Simulation summary

Calculations on Sn4PN7 in R3 with DFT-PBEsol (remark: doubtful) yield a mh* (harmonic average over directions) of 0.487 m_e.
With r2SCAN+rVV10, we obtain for AlVO4 in Cmcm a mh* (harmonic average over directions) of 1.883 m_e.
With r2SCAN+D3(BJ)-ATM, we obtain for BaSnTeO6 in P-6c2, #188 a mh* (harmonic average over directions) of 1.939 m_e.
With DFT-PBEsol, we obtain for ZnCd4Se5 in I-4 a mh* (harmonic average over directions) of 0.150 m_e, a Voigt–Reuss–Hill shear modulus of 17.53 GPa, an isotropic Young's modulus in the Voigt–Reuss–Hill (VRH) scheme of 47.47 GPa, an elastic constant C11 of 73.17 GPa and an elastic constant C12 of 42.06 GPa.
Calculations on HgSc2Se2Te2 in C2, #5 with DFT-r2SCAN yield a mh* (harmonic average over directions) of 1.725 m_e.
Calculations on strontium nitride fluoride (Sr2NF) in R-3m, #166 with GLLB-SC (remark: doubtful) yield a mh* (harmonic average over directions) of 4.222 m_e.
With WC, we obtain for intermetallic K2LiBi in Cmcm, #63 a mh* (harmonic average over directions) of 1.396 m_e.
Calculations on strontium zirconium titanium nitride (Sr2ZrTiN4) in P4mm, #99 with DFT-PBEsol yield a mh* (harmonic average over directions) of 0.481 m_e, a Voigt–Reuss–Hill shear modulus of 50.06 GPa, an isotropic Young's modulus in the Voigt–Reuss–Hill (VRH) scheme of 132.2 GPa, an elastic constant C11 of 172.9 GPa and an elastic constant C12 of 137.7 GPa.
Calculations on barium beryllium tin oxide (BaBeSnO4) in Cm, #8 with DFT-r2SCAN yield a mh* (harmonic average over directions) of 2.728 m_e.
With DFT-PBEsol, we obtain for zinc silver vanadium oxide (ZnAgVO4) in I-4, #82 (remark: doubtful) a mh* (harmonic average over directions) of 1.841 m_e.
With r2SCAN+D3(BJ), we obtain for Tl2Ga2S3Te in P3m1, #156 a mh* (harmonic average over directions) of 0.319 m_e.
With EV93, we obtain for scandium yttrium aluminum nitride (Sc2Y3AlN6) in Cmmm, #65 a mh* (harmonic average over directions) of 0.387 m_e.